wurtzite CdTe (space group P6_3mc) by DFT-PBEsol => shear modulus (VRH average) 13.80 GPa, E_Hill 37.32 GPa, elastic constant C11 61.14 GPa, elastic constant C12 35.10 GPa, elastic constant C13 28.36 GPa [experiment: CdTe (F-43m): shear modulus 14.2 GPa; CdTe (zincblende, F-43m): Young's modulus 37 GPa]